DFT results

| formula | symmetry | system | functional | remark | result |
|---|---|---|---|---|---|
| AlCoIrTi(110) surface | P4mm | 6.4 Å thick film | SG4 | - | density of states N(E) averaged over approximately EF ± 0.2 eV 0.645 states/eV per atom |
| Ru2TaGe | I4/mmm | - | PBEsol | - | density of states N(E) averaged over approximately EF ± 0.2 eV 0.384 states/eV per atom; Fermi velocity averaged over the Fermi surface 5.084 10⁵ m/s; arithmetic mean of the Voigt and Reuss shear moduli 77.81 GPa; aggregate Young's modulus Y (VRH) 212.6 GPa; single-crystal elastic constant C11 326.7 GPa; single-crystal elastic constant C12 251.5 GPa |
| NiMoNb2 | P4/mmm | - | LDA | - | density of states N(E) averaged over approximately EF ± 0.2 eV 1.003 states/eV per atom; Fermi velocity averaged over the Fermi surface 3.134 10⁵ m/s |
| CaLaPdAu | F-43m | (110) surface, 10.2 Å film | rMS-RPBEl | - | density of states N(E) averaged over approximately EF ± 0.2 eV 0.791 states/eV per atom |
| AlAg2SrSe4(001) surface | I222 | 7.8 Å thick film | PBEsol | - | density of states N(E) averaged over approximately EF ± 0.2 eV 0.485 states/eV per atom |
| In5Hf2(100) surface | P4/mbm | 10.2 Å thick film | HSE06 | - | density of states N(E) averaged over approximately EF ± 0.2 eV 0.554 states/eV per atom |
| Ir4FeRu4 | I4/mmm | - | HSE06 | - | density of states N(E) averaged over approximately EF ± 0.2 eV 0.725 states/eV per atom; near-EF spin polarization -23.60 %; maximum atom-resolved spin moment 3.417 Bohr magnetons |
| AlFeMnW(110) surface | F-43m | 8.2 Å thick film | r2SCAN | doubtful | density of states N(E) averaged over approximately EF ± 0.2 eV 0.537 states/eV per atom; near-EF spin polarization -62.30 %; maximum atom-resolved spin moment 3.688 Bohr magnetons |
| ordered Sn0.4Si0.2Ge0.4(010) surface | C2/m | 7.6 Å thick film | PBEsol | - | density of states N(E) averaged over approximately EF ± 0.2 eV 0.438 states/eV per atom |
| Pt3Si(001) surface | Pnma | 13.8 Å thick film | r2SCAN+SOC | - | density of states N(E) averaged over approximately EF ± 0.2 eV 0.426 states/eV per atom |
| AlB2(10-11) surface | P6/mmm | 14.2 Å thick film | HISS | - | density of states N(E) averaged over approximately EF ± 0.2 eV 0.068 states/eV per atom |
| Ag2Pt(10-11) surface | P-3m1 | 6.9 Å thick film | HISS | - | density of states N(E) averaged over approximately EF ± 0.2 eV 0.310 states/eV per atom |
| RuMoGe | P-6m2 | - | rev-vdW-DF2 | - | density of states N(E) averaged over approximately EF ± 0.2 eV 0.379 states/eV per atom; Fermi velocity averaged over the Fermi surface 5.186 10⁵ m/s |
| Rh3Cr(11-20) surface | P-6m2 | 5.3 Å thick film | r2SCAN+rVV10 | - | density of states N(E) averaged over approximately EF ± 0.2 eV 1.463 states/eV per atom |
| Ga2BaGe2 | I4/mmm | - | r2SCAN-L | - | density of states N(E) averaged over approximately EF ± 0.2 eV 0.351 states/eV per atom |
| Hf5NbRh4 | P4/mmm | - | PBEsol | - | density of states N(E) averaged over approximately EF ± 0.2 eV 0.750 states/eV per atom |
| Sc3Pt2Ag3 | P-62m | - | r2SCAN | - | density of states N(E) averaged over approximately EF ± 0.2 eV 0.667 states/eV per atom |
| Nb2YB6 | - | (10-10) surface slab, ~14 Å slab cut parallel to {11-20} of the hexagonal parent structure, with Ta occupying the outermost Nb sites | TM | - | density of states N(E) averaged over approximately EF ± 0.2 eV 0.221 states/eV per atom |
| SrBiAs | Cmcm | (001) surface, 8.7 Å film | HSE06 | doubtful: the cells may differ in a second way, such as a distortion that only some of them made, so their differences needn't come from the stated change | density of states N(E) averaged over approximately EF ± 0.2 eV 0.281 states/eV per atom |
| NiPd2Ge4(11-20) surface | R-3m | 3.9 Å thick film | HSE12s | - | density of states N(E) averaged over approximately EF ± 0.2 eV 0.335 states/eV per atom |
| Al5NiCo2Ru2 | R-3m | - | HSE12s | - | density of states N(E) averaged over approximately EF ± 0.2 eV 0.145 states/eV per atom |
| AgZnGa | P3m1 | (11-20) surface, 4.4 Å film | HSE06 | - | density of states N(E) averaged over approximately EF ± 0.2 eV 0.260 states/eV per atom |
| AgAl | P4/mmm | (110) surface, 10.1 Å film | HISS | doubtful | density of states N(E) averaged over approximately EF ± 0.2 eV 0.302 states/eV per atom |
| Nb3N2 | R-3c | - | PBEsol | - | density of states N(E) averaged over approximately EF ± 0.2 eV 0.510 states/eV per atom; arithmetic mean of the Voigt and Reuss shear moduli 137.9 GPa; aggregate Young's modulus Y (VRH) 357.7 GPa; single-crystal elastic constant C11 476.8 GPa; single-crystal elastic constant C12 182.4 GPa; single-crystal elastic constant C13 220.5 GPa |
| GaZn2CaSi | I-4m2 | - | HSEsol | - | density of states N(E) averaged over approximately EF ± 0.2 eV 0.177 states/eV per atom |
| BiPdCa | F-43m | - | PBEsol | - | density of states N(E) averaged over approximately EF ± 0.2 eV 0.709 states/eV per atom; Fermi velocity averaged over the Fermi surface 4.718 10⁵ m/s; arithmetic mean of the Voigt and Reuss shear moduli 25.13 GPa; aggregate Young's modulus Y (VRH) 66.72 GPa; single-crystal elastic constant C11 109.8 GPa; single-crystal elastic constant C12 41.74 GPa |
| Co2Fe3Mn2(110) surface | C2/m | 7.6 Å thick film | HSE06 | - | density of states N(E) averaged over approximately EF ± 0.2 eV 0.334 states/eV per atom; near-EF spin polarization -22.85 %; maximum atom-resolved spin moment 4.139 Bohr magnetons |
| IrAl3 | Cmcm | (001) surface, 12.7 Å film | PBEsol | - | density of states N(E) averaged over approximately EF ± 0.2 eV 0.423 states/eV per atom |
| InGa3 | I4/mmm | - | PBEsol | - | density of states N(E) averaged over approximately EF ± 0.2 eV 0.374 states/eV per atom; Fermi velocity averaged over the Fermi surface 15.00 10⁵ m/s; arithmetic mean of the Voigt and Reuss shear moduli 6.08 GPa; aggregate Young's modulus Y (VRH) 17.59 GPa; single-crystal elastic constant C11 64.30 GPa; single-crystal elastic constant C12 58.91 GPa |
| NbW2TiO8(100) surface | Cmm2 | 10.1 Å thick film | HSE06 | - | density of states N(E) averaged over approximately EF ± 0.2 eV 0.282 states/eV per atom |
| Rh2RuZr3(10-10) surface | P-3m1 | 11.9 Å thick film | r2SCAN | - | density of states N(E) averaged over approximately EF ± 0.2 eV 0.744 states/eV per atom |
| Rh4LaGe2(100) surface | P4_2/mnm | 11.6 Å thick film | HSE06 | - | density of states N(E) averaged over approximately EF ± 0.2 eV 0.431 states/eV per atom |